Simulation summary

| Crystal | System | Theory | Remark | Result |
|---|---|---|---|---|
| a regular O atom near the interface of amorphous Al2O3 on amorphous In3GaZn2O8 | 0.6 Å into the amorphous In3GaZn2O8 from interface 2, total charge +1, reaction: O-H → H on another O, sought towards the channel's middle | r²SCAN + transition-state theory with a kT/h prefactor | one path at one site in one model; not checked against measurements | zero-point-corrected log10 of the reverse reaction rate in s⁻¹ at 125 °C 7.5; zero-point-corrected log10 of the reverse reaction rate in s⁻¹ at 400 °C 9.9 |
| ferroelectric orthorhombic (Pca2_1) ZrO2 with 3.12% uncompensated oxygen vacancies (per O site) | stress: 0, cell: Zr32O62, polarization switching: homogeneous, path: via tetragonal | r²SCAN+rVV10 | - | transition-state cell volume normalised by the number of cation sites 33.89 Å^3; calculated E_g (at the transition state) 1.33 eV |
| extra H atom at an interstitial site near the amorphous Al2O3/amorphous InGa3Zn2O8 interface | 5.5 Å inside a-InGa3Zn2O8 from interface 2, coordinated by 1 O (q = +1) or 2 Ga (q = -1) | HSE06 hybrid DFT | one site in one model; one charge is only metastable; this method missed its lab check; includes rebonding | mass-weighted atomic displacement on charge capture or emission, ΔQ (+1/0) 9.4 amu^½ Å |
| a free-standing (001) film of 12 cation layers cut from polar orthorhombic (Pca21) HfO2 | polar axis c, with 2 H2O taken up on each face and 1 × (H⁺ taken off on the positive face and H⁺ added on the negative face) per 26 Å² cell | r²SCAN on r²SCAN+rVV10 geometries | not checked against measurements; rough, as the bare film leaves this phase | total adsorption energy E_ads of H2O per cell, referenced to the clean film (negative = exothermic) -6.390 eV |
| parallel bilayer ZrSe2 with AbC BcA stacking | site letters run upward through the stack, cations lowercase and anions uppercase | HSE06 on r²SCAN+rVV10 geometries | not checked against measurements | calculated E_g 1.05 eV |
| gaseous TaHCl4⁻ | doublet, anion of: tetrachlorohydridotantalum | ωB97X-D3(BJ) | - | largest angle subtended at Ta by Cl and H 112 ° |
| clean NiAl(110) | O atom (in OH; bonded to H, and to 2 Al and Ni of the surface; one of 2 alike) of reacted H2O2 (split into 2 × OH (on Al and Ni)), surface coverage 1.08 nm⁻² | r²SCAN ΔSCF on r²SCAN+rVV10 geometries | its lab check passed, but had no case like this; other products may be lower | Fermi-referenced O 1s XPS binding energy calibrated to a single measured peak 532.67 eV |
| amorphous SiO2 with 4.1 OH per nm² | reaction O-H* + HfCl4 → O-HfCl3* + HCl at a full inhibitor layer of CF3COOH (bound by CF3COOH + OH* → C2O2F3* + H2O; 3.4 per nm²), less one molecule per cell,, 1.45 nm² cell | r²SCAN+rVV10 | not checked against measurements; one patch of a glass that a learned potential made; the slab has a lower form | TS energy relative to separated reactants -0.36 eV; transition-state energy relative to the adsorbed state 0.59 eV; inhibitor-induced shift in transition-state energy (inhibited minus uninhibited surface, each at its best site) 0.37 eV; ΔE, separated reactants → adsorbed products -0.48 eV; net reaction energy with reactants and products at infinite separation -0.43 eV |
| gaseous Mo(Me-amd) | name: (N,N'-dimethylacetamidinato)molybdenum | ωB97X-D3(BJ) | - | q_Hirshfeld(Mo) 0.18 e; Hirshfeld charge on the N,N'-dimethylacetamidinato ligand -0.18 e; net Hirshfeld spin population at the Mo site 4.74; Hirshfeld spin population on the N,N'-dimethylacetamidinato ligand 0.26 |
| amorphous Al2O3 with 7.2 OH/nm² | reaction [C8H17S]* + Mo(CO)6 → [C8H17S]Mo(CO)5* + CO at a full inhibitor layer of 1-octanethiol (bound by OctSH + OH* → C8H17S* + H2O; 4.5 per nm²), less one molecule per cell,, lateral cell area 1.11 nm², under 10 Pa of gas | transition-state theory on rev-vdW-DF2//r²SCAN+rVV10 | not checked against measurements; an unconfirmed saddle; one patch of a glass that a learned potential made; the slab has a lower form; with estimated vibrations | log10 of the net rate per site in s⁻¹ at 150 °C, for this reaction in the absence of competing ones -28.4; log10 of the net rate per site in s⁻¹ at 250 °C, for this reaction in the absence of competing ones -23.0; log10 of the net rate per site in s⁻¹ at 350 °C, for this reaction in the absence of competing ones -19.4 |
| gas-phase ion-pair formation e⁻ + AsHPh → AsPh⁺ + H⁻ + e⁻ | - | r²SCAN-D4//ωB97X-D3(BJ) | not checked against measurements | thermochemical threshold at 0 K 9.96 eV |
| praseodymium-doped HfO2 in the polar Pca2_1 phase, Pr on 6.25% of cation sites with compensating V_O on 1.56% of O sites | no applied stress, one SQS realization with cell contents Hf30Pr2O63 | r²SCAN+rVV10 | - | effective CN of Pr 6.5; mean bond length of praseodymium atoms 2.358 Å; effective CN of Hf 6.6; mean bond length of hafnium atoms 2.129 Å; effective CN of O 3.3; mean bond length of oxygen atoms 2.134 Å |